formula & case & method & remark & result \\
\hline
decomposition of surface-bound CH$_{3}$CH(CH$_{3}$)OH to surface-bound CH$_{3}$C(CH$_{3}$)OH and H on Ir(111) with 2.9 coadsorbed CH$_{2}$CHCH$_{2}$ per nm² & cell cross-section 1.03 nm^2 & RPBE//rev-vdW-DF2 & the layer rearranges into a higher form than its reference, and a lower one may exist; the reactant is unbound in this method, so this means little & forward barrier E$_{a}$,fwd, referenced to the adsorbed reactant 1.32 eV \\
reaction Ru(CH2CHCH2)2(cod)* → Ru(cyclo[CCH2CH2CHCHCH2CH2CH])(CH2CHCH2)2* + H* on Ru(0001) precovered with 7.5 CO per nm² & 1.59 nm² cell, cod: 1,5-cyclooctadiene & RPBE//rev-vdW-DF2 & the barrier may be too high, as the path starts above the reactants' lowest state; the reactant is unbound in this method, so this means little & forward barrier E$_{a}$,fwd, referenced to the adsorbed reactant 2.35 eV \\
reaction H$_{2}$* → 2 H* on Mo(321) precovered with 1.8 PhEt per nm² & 1.67 nm² cell, PhEt: ethylbenzene & r2SCAN+rVV10//rev-vdW-DF2 & the same calculation in rev-vdW-DF2 missed its lab check on clean surfaces' barriers; it may split as it lands & forward barrier E$_{a}$,fwd, referenced to the adsorbed reactant 0.00 eV \\
Rh(CH$_{2}$CHCH$_{2}$)$_{3}$(ads) → Rh(CH$_{2}$CHCH$_{2}$)$_{2}$(ads) + CH$_{2}$CHCH$_{2}$(ads) on I-covered Rh(111), initial I coverage 3.8 atoms nm⁻² & cell cross-section 1.57 nm^2 & r2SCAN+rVV10//rev-vdW-DF2 & the same calculation in rev-vdW-DF2 missed its lab check on clean surfaces' barriers; only an estimate, as no saddle converged; the slab's lower magnetic state isn't used & forward barrier E$_{a}$,fwd, referenced to the adsorbed reactant 0.20 eV; reverse activation energy relative to the separately adsorbed products 2.30 eV \\